DFT results

compound & symmetry & theory & remark & formation energy [eV/atom] \\
\hline
NaHP2O6 & R32 & PBE+D3(BJ) & doubtful: it includes the strain energy of another functional's geometry & -1.24 \\